Mn12Al3Ga (Im-3m) by DFT-PBEsol => crystal density 7.263 g/cm³, average distance from each atom to its closest neighbor 2.537 Å, unit-cell parameter a 7.181 Å, average distance from Ga to its 12 nearest neighbors 2.537 Å, average distance from Al to its 12 nearest neighbors 2.540 Å